First-principles data

Ti2VCoZnSi (space group Pc) by r2SCAN → theoretical density 6.06 g cm⁻³, energy relative to the most stable decomposition products 90 meV/atom, cohesive energy 4.60 eV atom⁻¹, density of states at the Fermi energy 0.65 per eV per atom